DFT results

When a neutral interstitial Cu atom in RbCa2Cl5 in Immm (32-atom cell, from the pure elements) is calculated with DFT-r2SCAN, the energy of formation is 3.59 eV. We ran r2SCAN+rVV10 on a neutral O vacancy in CsK2CoO2 in I4/mmm (30-atom cell, from the pure elements) (remark: doubtful: the cell isn't fully relaxed) and found that its energy of formation is 6.21 eV. We ran SevenNet-0 (machine-learned potential) on a neutral Te vacancy (5-fold site) in PuTe2 in P4/nmm (24-atom cell, Te-rich) and found that its energy of formation is 1.56 eV. We ran SevenNet-l3i5 (machine-learned potential) on a neutral interstitial H atom in Zr7TiN8 in P4/mmm (32-atom cell, from the pure elements) and found that its energy of formation is 1.29 eV. When a neutral S interstitial in Cd5HgS3Se3 in Cm (36-atom cell, from the pure elements) is calculated with DFT-r2SCAN, the energy of formation is 1.15 eV. When a neutral interstitial Al atom in TaP in I41md (36-atom cell, P-rich) is calculated with DFT-PBEsol (remark: doubtful), the energy of formation is 3.54 eV. We ran DFT-r2SCAN on a neutral Cu vacancy (site 2 of 3) in Pt6AuCu5 in Immm (36-atom cell, from the pure elements) and found that its energy of formation is 1.48 eV. When a neutral Ti vacancy (next to 2 Ag, 7 Al, 3 Cu and 4 Ti) in Ti4AgCu3Al4 in Amm2 (36-atom cell, from the pure elements) is calculated with r2SCAN+rVV10, the energy of formation is 2.92 eV. When a neutral Pt vacancy (site 2 of 3) in Pt3B in P2221 (32-atom cell, Pt-rich) is calculated with DFT-PBEsol, the energy of formation is 1.38 eV. When a neutral Hg vacancy (site 1 of 2) in HgZn2S3 in R3 (24-atom cell, from the pure elements) is calculated with WC (remark: doubtful: it includes the strain energy of another functional's geometry), the energy of formation is 2.80 eV. When a neutral S-on-Ge antisite (site 3 of 5) in Ge8S3Te5 in Cm (32-atom cell, from the pure elements) is calculated with PET-OMAD-S (machine-learned potential), the energy of formation is 1.15 eV. When a neutral Zr vacancy in ZrCrGe in P31m (27-atom cell, from the pure elements) is calculated with DFT-r2SCAN, the energy of formation is 3.70 eV. We ran rVV10 on a neutral W vacancy (next to 4 S and 2 Se) in TaW3S7Se in Pm (24-atom cell, from the pure elements) and found that its energy of formation is 4.71 eV. When a neutral interstitial Cu atom in Si4C in Imm2 (30-atom cell, C-rich) is calculated with DFT-r2SCAN, the energy of formation is 1.77 eV. We ran DFT-r2SCAN on a neutral Ti vacancy in Ti2TaNbC4 in R-3m (32-atom cell, from the pure elements) and found that its energy of formation is 6.73 eV. When a neutral In-on-As antisite (site 2 of 2) in In3P2As in Pm (24-atom cell, from the pure elements) is calculated with MS2 (remark: doubtful: it includes the strain energy of another functional's geometry), the energy of formation is 2.23 eV. When a neutral vanadium-on-Bi antisite (site 2 of 2) in Bi4V2O11 in P-1 (34-atom cell, from the pure elements) is calculated with DFT-PBEsol, the energy of formation is -1.32 eV. We ran OFR2 on a neutral Sb vacancy (4-fold site) in CePdSb2 in P4/nmm (32-atom cell, from the pure elements) (remark: doubtful: it includes the strain energy of another functional's geometry) and found that its energy of formation is 2.37 eV. When a neutral Te vacancy in La5InTe4 in I4/m (30-atom cell, from the pure elements) is calculated with vdW-DF3-opt1 (remark: doubtful: it includes the strain energy of another functional's geometry), the energy of formation is 4.40 eV. We ran WC on a neutral Te vacancy in SnSTe in Imma (36-atom cell, from the pure elements) (remark: doubtful: it includes the strain energy of another functional's geometry) and found that its energy of formation is 0.69 eV. We ran WC on a neutral O self-interstitial in Tl2CO3 in C2/m (36-atom cell, from the pure elements) (remark: doubtful: it includes the strain energy of another functional's geometry) and found that its energy of formation is 0.29 eV. We ran PET-MAD-S 1.6 (machine-learned potential) on a neutral In-on-As antisite (site 1 of 3) in In8P4As3Sb in P3m1 (48-atom cell, from the pure elements) and found that its energy of formation is 2.46 eV. When a neutral Ni-on-Co antisite in CoPtNi3Al3 in P4mm (32-atom cell, from the pure elements) is calculated with DFT-PBEsol, the energy of formation is -0.05 eV. When a neutral O vacancy (next to 1 H) in Li3HTeO4 in P21/m (36-atom cell, from the pure elements) is calculated with HSE06+D3(BJ) (remark: doubtful: it includes the strain energy of another functional's geometry), the energy of formation is 4.22 eV. When a neutral C-on-Ni antisite in ScCo2NiC in P4/mmm (30-atom cell, from the pure elements) is calculated with DFT-r2SCAN, the energy of formation is 1.32 eV. When a neutral Pb-on-Bi antisite (site 2 of 3) in PbBi3Fe3TiO12 in P1 (40-atom cell, from the pure elements) is calculated with DFT-r2SCAN (remark: not the ground state), the energy of formation is 0.64 eV. When a neutral Si vacancy in CeMo2CSi2 in P4/mmm (24-atom cell, from the pure elements) is calculated with DFT-HSE06 (remark: doubtful: it includes the strain energy of another functional's geometry), the energy of formation is 2.45 eV. When a neutral N self-interstitial in rock-salt ScN in Fm-3m (32-atom cell, Sc-rich) is calculated with MACE-MPA-0 (machine-learned potential), the energy of formation is 7.85 eV. We ran r2SCAN+rVV10 on a neutral N vacancy (next to 6 Ta) in Ta2WCN2 in P3m1 (24-atom cell, from the pure elements) and found that its energy of formation is 5.19 eV. When a neutral Ta vacancy in TaWSi4 in C2/m (36-atom cell, from the pure elements) is calculated with r2SCAN+SOC (remark: doubtful: it includes the strain energy of another functional's geometry), the energy of formation is 4.49 eV. We ran rev-vdW-DF2 on a neutral Ca vacancy in CaCuBi in P31m (27-atom cell, from the pure elements) (remark: doubtful: it includes the strain energy of another functional's geometry) and found that its energy of formation is 1.94 eV. We ran BEEF-vdW on a neutral Si vacancy (site 5 of 6) in Si11C in P-4m2 (48-atom cell, Si-rich) (remark: doubtful: it includes the strain energy of another functional's geometry) and found that its energy of formation is 3.12 eV.